Simulation summary

freestanding ZrO₂ membrane with (010) faces and 6 cation layers, derived from the polar oIII polymorph (Pca2_1), spontaneous polarization along c, 2×1 cell, bare surfaces, co-doped with 1 Al (on Zr) and 1 H (interstitial) per 54 Å², dopants in the outermost cation plane
functional: r2SCAN on r2SCAN+rVV10 geometries
remark: not checked against measurements
solution energy (taking up corundum and H2O and giving off monoclinic ZrO2): -0.902 eV per Al
change on doping in the vacuum-level step (face near the dopants minus far face): -0.90 eV